Calculated properties

compound & space group & system & functional & result \\
\hline
CrTaN$_2$ & P4/mmm, No. 123 & AFM, alternating (110) planes & GGA-PBE & ρ 10.80 g cm⁻³; mean nearest-neighbour distance 2.138 Å \\
Ti$_{12}$Pb$_2$TlSn & P$\bar{6}$m2, No. 187 & - & GGA-PBEsol & ρ 7.687 g cm⁻³; mean nearest-neighbour distance 2.880 Å; lattice constant a 5.874 Å; c-axis length 9.484 Å; average distance from the Pb site to its 12 nearest neighbors 2.940 Å \\
TiWAl$_6$ & Cmmm, No. 65 & - & r²SCAN & ρ 5.415 g cm⁻³; mean nearest-neighbour distance 2.681 Å; lattice constant a 5.362 Å; unit-cell edge length b 8.386 Å; c-axis length 5.368 Å; average distance from the W site to its 12 nearest neighbors 2.780 Å \\
Hf$_5$Nb$_3$C$_8$ & P4/mmm, No. 123 & P4/mmm configuration, 50% heteroatomic pairs & GGA-PBEsol & ρ 11.18 g cm⁻³; mean nearest-neighbour distance 2.245 Å; lattice constant a 3.221 Å; c-axis length 18.13 Å \\
Mg4VN4 & P-43m & spins alternating (111) planes & GGA-PBEsol & ρ 3.113 g cm⁻³; mean nearest-neighbour distance 2.043 Å \\
H2HfMoO6 & R-3 & - & GGA-PBE & ρ 6.745 g cm⁻³; mean nearest-neighbour distance 1.571 Å; lattice constant a 4.685 Å; c-axis length 14.47 Å; average distance from the Mo site to its 6 nearest neighbors 1.933 Å \\
TaW2MoS8 & P-6m2 & - & PBE+D3(BJ) & ρ 7.049 g cm⁻³; mean nearest-neighbour distance 2.420 Å; lattice constant a 3.190 Å; c-axis length 24.09 Å; average distance from the Ta site to its 6 nearest neighbors 2.444 Å \\
InAlPSb & Pmm2 & - & GGA-PBE & ρ 4.373 g cm⁻³; mean nearest-neighbour distance 2.550 Å; lattice constant a 4.245 Å; unit-cell edge length b 4.321 Å; c-axis length 6.097 Å; average distance from the Al site to its 4 nearest neighbors 2.561 Å \\